## body-centered cubic molybdenum, (0 0 1) facet, 7.9 Å thick
r2SCAN results
electron work function: 3.9 eV
observed: work function = 4.53 eV (bcc, single crystal, (001) face)

## RhB (rhodium monoboride) (space group P6_3/mmc, #194), (10-10) facet, 11.6 Å thick
PET-OMat-S (machine-learned potential) results
surface energy per unit area: 2.2 J/m^2